rVV10 gives a tellurium substitutional on selenium (Te_Se) (site 3 of 5) in HfSn4Se10 [P-3m1, trigonal] (sublattice concentration 1/30) a computed max. energy gap near EF of 0.219 eV and a computed energy gap between occupied and unoccupied states of 0.219 eV.
DFT-HSE06 predicts that a (1 0 0) slab of VCr8 [I4/mmm, tetragonal] (film thickness 8.5 Å) (remark: doubtful: a missing or small moment may come from starting with too little spin, or none) has a vacuum work function of 4.11 eV.
DFT-r2SCAN predicts that a (0 1 0) slab of Sc5AlN6 [Cmmm, orthorhombic] (film thickness 13.2 Å) has an average nearest-neighbour interatomic distance of 2.135 Å, an extent of the slab's atomic coordinates along the surface normal of 11.03 Å and a minimum nearest-neighbour distance of 2.014 Å.
r2SCAN+D3(BJ) gives Na at the Sc position (site 1 of 2) in S3Sc2 [Fddd] (substituted fraction x = 1/16) (remark: doubtful: it includes the strain energy of another functional's geometry) a ΔE_sub of 5.92 eV.
SevenNet-0 (machine-learned potential) predicts that Li2CaI4 [C2/m] has a heat of formation of -1.51 eV atom⁻¹.
HSE03 gives the (101) surface of Rb2VF2Br4 [I4/mmm] (11.6 Å film) a total magnetic moment per atom of 0.11 μB per atom.
optB88-vdW gives an yttrium substitutional on zirconium (Y_Zr) in Be17Zr2 [R-3m, rhombohedral] (sublattice concentration 1/4) an electronic DOS in a window of about ±0.4 eV centered on the Fermi energy of 0.168 states/eV per atom.
WC predicts that LaRuAsO [P4/nmm, tetragonal] has an electronic DOS in a window of about ±0.4 eV centered on the Fermi energy of 0.322 states/eV per atom.
DFT-PBEsol predicts that a neutral C vacancy (next to 1 Si and 3 Ti) in TiSi2NbC4 [P3m1] (32-atom cell, from the pure elements) has a formation enthalpy of 0.96 eV.
DFT-HSE06 predicts that NiCu11Sn4 [Pmm2, orthorhombic] has an electronic DOS in a window of about ±0.4 eV centered on the Fermi energy of 0.229 states/eV per atom.
DFT (LDA) gives a neutral Te interstitial in Cd5Zn2Te7 [R3m] (42-atom cell, from the pure elements) (remark: doubtful: it includes the strain energy of another functional's geometry) a formation enthalpy of 1.14 eV.
PET-OMat-S (machine-learned potential) predicts that Hf5TiPdSb [Pmm2, orthorhombic] has an average volume per atom of 20.2 Å3/atom.
DFT-HSE06 gives a (1 0 0) slab of YbCuAs2 [P4/nmm, tetragonal] (film thickness 7.8 Å) (remark: doubtful: it includes the strain energy of another functional's geometry) a surface energy σ of 0.77 J m-2.
DFT-PBEsol predicts that a (0 0 1) slab of MnFe2Pt8 [C2/m, monoclinic] (film thickness 11.8 Å) has a surface energy σ of 2.18 J m-2.
DFT-PBEsol gives a neutral Sc vacancy in Sc2CoNiGa10 [P4/mmm] (28-atom cell, from the pure elements) a formation enthalpy of 2.51 eV.
DFT-HSE06 predicts that Y4NiRu3Ga [Cm, monoclinic] (remark: doubtful: it includes the strain energy of another functional's geometry) has an enthalpy of mixing ΔH_mix from the C2/m end members Y4Ni4Ga and Y4Ru4Ga of -6.796 meV per atom.
DFT (LDA) gives a phosphorus substitutional on oxygen (P_O) (4-fold site) in La2MoO6 [I41/acd, tetragonal] (sublattice concentration 1/24) (remark: doubtful) a net spin magnetization integrated over the cell of 0.000 Bohr magnetons and a maximum atom-resolved spin moment of 0.000 Bohr magnetons.
r2SCAN+rVV10 predicts that In substituting for Zn (next to 3 Hf, 8 Ni and 3 Zn) in HfNi3Zn2 [P-3m1] (1 in 12) has an electronic DOS in a window of about ±0.4 eV centered on the Fermi energy of 0.568 states/eV per atom.
r2SCAN+rVV10 gives V substituting for Pt in PtSSe [R-3m] (1 in 8) (remark: doubtful: it includes the strain energy of another functional's geometry) a ΔE_sub of -0.93 eV.
SCAN predicts that Au substituting for Ti in L12 TiPt3 [Pm-3m] (25% Au) has an electronic DOS in a window of about ±0.4 eV centered on the Fermi energy of 0.547 states/eV per atom.
HSE12s gives a neutral zinc vacancy defect (v_Zn) in Ag2ZnAsS4 [I-4, tetragonal] (32-atom simulation cell) an electronic DOS in a window of about ±0.4 eV centered on the Fermi energy of 0.270 states/eV per atom.
DFT-r2SCAN gives Ni3Cu [C2/m] a unit-cell edge length a of 4.283 Å, a b lattice parameter of 2.469 Å and a cell parameter along the c axis of 8.224 Å.
HSE12s gives a (1 0 0) slab of ordered ZnS0.25Te0.75 [I-42m, tetragonal] (film thickness 14.7 Å) an ionization potential of 5.01 eV.
DFT-r2SCAN gives a nickel substitutional on copper (Ni_Cu) in CZSiS (Cu2ZnSiS4) [Pmn21, orthorhombic] (sublattice concentration 1/8) a computed max. energy gap near EF of 0.717 eV and a computed energy gap between occupied and unoccupied states of 0.717 eV. Measurements on undoped Cu2ZnSiS4 (orthorhombic wurtz-stannite, Pmn21) find an optical gap of 3.25 eV (optical band edge).
DFT-HSE06 gives Mg2CuGaSe4 [I-42m] a computed max. energy gap near EF of 2.225 eV and a computed energy gap between occupied and unoccupied states of 2.225 eV.
DFT-PBEsol gives a (101) film of Sr2BiF2 (about 8 Å thick (on the ordered crystal's own axes), with N for the outermost F) an average nearest-neighbour interatomic distance of 2.448 Å, a vertical height h between the lowest and highest atoms of 6.562 Å and a shortest interatomic distance between a substituted site and the remainder of the film of 2.295 Å.
HISS gives a (0 1 0) slab of Cd3HgSeTe3 [Cm, monoclinic] (film thickness 6.8 Å) a computed Eg of 2.23 eV.
r2SCAN-L predicts that NbV3Mo2Si4 [Amm2, orthorhombic] has an electronic DOS in a window of about ±0.4 eV centered on the Fermi energy of 0.763 states/eV per atom.
SOGGA11 predicts that a neutral tellurium-on-selenium antisite defect (Te_Se) (site 3 of 3) in TiMoSe3Te [P3m1, trigonal] (24-atom simulation cell) has an electronic DOS in a window of about ±0.4 eV centered on the Fermi energy of 0.347 states/eV per atom.
PET-MAD-S 1.6 (machine-learned potential) gives a palladium substitutional on gold (Pd_Au) in A15 Zr3Au [Pm-3n, cubic] (sublattice concentration 1/8) a ΔE_sub of 0.29 eV.
DFT-r2SCAN gives a (10-10) slab of Mg2Ga [P-62m, hexagonal] (film thickness 14.0 Å) an average nearest-neighbour interatomic distance of 2.858 Å, an extent of the slab's atomic coordinates along the surface normal of 12.44 Å and a minimum nearest-neighbour distance of 2.782 Å.
PET-MAD-S 1.6 (machine-learned potential) predicts that MgLaCuAsP [Cm, monoclinic] has an average volume per atom of 21.5 Å3/atom.